DFT results

## electron-induced heterolytic cleavage of gas-phase CrO into the Cr cation and the O anion
PBE0-D3(BJ)//ωB97X-D3(BJ) results
remark: not checked against measurements
reaction threshold energy from thermochemistry at 0 K: 9.83 eV

## reaction RhF2(OH)(g) + e⁻ → RhF2⁻(g) + OH(g)
ωB97M-V//ωB97X-D3(BJ) results
remark: not checked against measurements
reaction threshold energy from thermochemistry at 0 K: -0.69 eV

## gas-phase dissociative electron attachment e⁻ + Ru(EtCp)(dmpd) → Ru(dmpd) + EtCp⁻, dmpd: 2,4-dimethylpentadienyl
PBE0-D3(BJ)//ωB97X-D3(BJ) results
remark: not checked against measurements
reaction threshold energy from thermochemistry at 0 K: 3.65 eV

## the gas-phase dissociative electron attachment e⁻ + CH3Cl → CH2Cl⁻ + H
CCSD(T)//ωB97X-D3(BJ) results
remark: not checked against measurements
reaction threshold energy from thermochemistry at 0 K: 3.55 eV

## reaction YH2(NH2)(g) + e⁻ → YH2⁻(g) + NH2(g)
ωB97M-V//ωB97X-D3(BJ) results
remark: not checked against measurements
reaction threshold energy from thermochemistry at 0 K: 3.60 eV

## LaCl2⁺ formation from gas-phase LaFCl2 (e⁻ + LaFCl2 → LaCl2⁺ + F + 2e⁻)
ωB97M-V//ωB97X-D3(BJ) results
remark: not checked against measurements
reaction threshold energy from thermochemistry at 0 K: 12.73 eV

## gas-phase ion-pair dissociation e⁻ + SBr2 → SBr⁺ + Br⁻ + e⁻
B2GP-PLYP-D3(BJ)//ωB97X-D3(BJ) results
remark: not checked against measurements
reaction threshold energy from thermochemistry at 0 K: 8.05 eV

## gas-phase ion-pair formation e⁻ + YMe2(OH) → YMe2⁺ + OH⁻ + e⁻
PBE0-D3(BJ)//ωB97X-D3(BJ) results
remark: not checked against measurements
reaction threshold energy from thermochemistry at 0 K: 9.37 eV

## gas-phase negative ion formation via e⁻ + SiF3I → SiF2I⁻ + F
ωB97M-V//ωB97X-D3(BJ) results
remark: not checked against measurements
reaction threshold energy from thermochemistry at 0 K: 3.73 eV

## gas-phase dissociative electron attachment e⁻ + BH2Et → BHEt⁻ + H
PBE0-D3(BJ)//ωB97X-D3(BJ) results
remark: not checked against measurements; a ground state's spin is unsure
reaction threshold energy from thermochemistry at 0 K: 4.23 eV

## gas-phase ion-pair dissociation e⁻ + MoO2FCl → MoO2F⁺ + Cl⁻ + e⁻
CCSD(T)//ωB97X-D3(BJ) results
remark: not checked against measurements; some of this molecule's thresholds have a large triples correction
reaction threshold energy from thermochemistry at 0 K: 10.22 eV

## gas-phase dissociative electron attachment e⁻ + SnH2(OMe2) → SnH(OMe2)⁻ (as loosely held pieces) + H
CCSD(T)//ωB97X-D3(BJ) results
remark: not checked against measurements
reaction threshold energy from thermochemistry at 0 K: 1.88 eV

## I⁻ production by DEA to gas-phase AlBrI2 with AlBrI as the neutral fragment
ωB97M-V//ωB97X-D3(BJ) results
remark: not checked against measurements
reaction threshold energy from thermochemistry at 0 K: 0.41 eV

## gas-phase EI fragmentation pathway BH(AsH3) + e⁻ → B(AsH3) + H⁺ + 2e⁻
B2GP-PLYP-D3(BJ)//ωB97X-D3(BJ) results
remark: not checked against measurements; a ground state's spin is unsure; a species has a lower, rearranged form; the neutral has a lower form
reaction threshold energy from thermochemistry at 0 K: 17.16 eV

## the gas-phase dissociative ionization e⁻ + SiCl3(NMe2) → SiCl3⁺ + NMe2 + 2 e⁻
B2GP-PLYP-D3(BJ)//ωB97X-D3(BJ) results
remark: not checked against measurements
reaction threshold energy from thermochemistry at 0 K: 11.99 eV

## the gas-phase dissociative ionization e⁻ + MoO2Cl(NEt2) → MoO2Cl⁺ + NEt2 + 2 e⁻
ωB97M-V//ωB97X-D3(BJ) results
remark: not checked against measurements
reaction threshold energy from thermochemistry at 0 K: 12.99 eV

## F⁻ production by DEA to gas-phase SbFBr2 with SbBr2 as the neutral fragment
ωB97M-V//ωB97X-D3(BJ) results
remark: not checked against measurements
reaction threshold energy from thermochemistry at 0 K: 1.17 eV

## the gas-phase dissociative ionization e⁻ + GeMe2(vinyl) → GeMe(vinyl) + CH3⁺ + 2 e⁻
CCSD(T)//ωB97X-D3(BJ) results
remark: not checked against measurements
reaction threshold energy from thermochemistry at 0 K: 11.81 eV

## gas-phase dissociative ionization e⁻ + Si(NH2)(NMe2) → Si(NMe2) + NH2⁺ + 2 e⁻
CCSD(T)//ωB97X-D3(BJ) results
remark: not checked against measurements
reaction threshold energy from thermochemistry at 0 K: 15.31 eV

## gas-phase dissociative electron attachment e⁻ + IrMeF2 → IrF2⁻ + CH3
ωB97M-V//ωB97X-D3(BJ) results
remark: not checked against measurements
reaction threshold energy from thermochemistry at 0 K: -0.15 eV

## reaction GaH3(OH2)(g) + e⁻ → GaH3⁻(g) + H2O⁺(g) + e⁻
ωB97M-V//ωB97X-D3(BJ) results
remark: not checked against measurements
reaction threshold energy from thermochemistry at 0 K: 12.68 eV

## gas-phase EI fragmentation pathway PtOF2 + e⁻ → PtF2 + O⁺ + 2e⁻
ωB97M-V//ωB97X-D3(BJ) results
remark: not checked against measurements
reaction threshold energy from thermochemistry at 0 K: 16.04 eV

## gas-phase ion-pair dissociation e⁻ + CH2ClCH2Cl → CH2ClCHCl⁺ + H⁻ + e⁻, parent molecule: 1,2-dichloroethane
CCSD(T)//ωB97X-D3(BJ) results
remark: not checked against measurements
reaction threshold energy from thermochemistry at 0 K: 11.60 eV

## O⁻ production by DEA to gas-phase OsOF with OsF as the neutral fragment
PBE0-D3(BJ)//ωB97X-D3(BJ) results
remark: not checked against measurements; includes a large, rough spin-orbit shift
reaction threshold energy from thermochemistry at 0 K: 4.48 eV